Calculated properties

According to r2SCAN, rhombohedral CoTiCl6 (space group R-3) (remark: doubtful: two programs disagree under PBEsol) has an extinction coefficient κ (λ = 589 nm) of 0.632. According to TASK, tetragonal ZrCrAl6 (space group P4/mmm) has a near-Fermi-level density of states (DOS, window half-width ≈ 0.2 eV) of 0.286 states/eV per atom, a spin polarisation near the Fermi level of -32.99 % and a largest atomic spin magnetic moment of 3.252 μ_B. According to r2SCAN, orthorhombic TaTi3C2Si2 (space group Pmm2) (6 GPa) (remark: doubtful: the average over energy may be far from the value at the Fermi level itself, and can even change the other way) has a near-Fermi-level density of states (DOS, window half-width ≈ 0.2 eV) of 0.489 states/eV per atom. According to TM, rhombohedral SbTlF6 (space group R-3) (remark: doubtful) has a hole effective mass m_h* harmonically averaged over directions of 7.871 mₑ. According to mBJ, chalcopyrite ZnSiAs2 (space group I-42d) (ε_[001] = +1.2%, uniaxial) has a computed E_g of 1.83 eV. Experimentally, unstrained ZnSiAs2 (chalcopyrite, I-42d) has a band gap of 1.7 eV (298 K). According to GAM, trigonal Ga2Al4P3As3 (space group P3m1) has a static dielectric constant κ of 11.3. At the r2SCAN level, cubic Cs2CrBr6 (space group Fm-3m) (ε_[110] = +2%, uniaxial) shows a near-Fermi-level density of states (DOS, window half-width ≈ 0.2 eV) of 1.604 states/eV per atom, a spin polarisation near the Fermi level of 50.01 %, a largest atomic spin magnetic moment of 2.900 μ_B, a strain energy of 0.269 meV/atom and a uniaxial stress (+ tensile, − compressive) of 0.189 GPa. At the HSE06 level, trigonal TaNb6VC4 (space group P3m1) shows a volume of 13.5 A^3/atom.